Compound & Space group & Theory & Result \\
\hline
Hf$_4$RuRh & P4/mmm & PBEsol & calculated E$_g$ 0.0 eV \\
TaCrW$_2$C$_3$ & R3m & PBEsol & mean atomic volume 11 Å^3/atom \\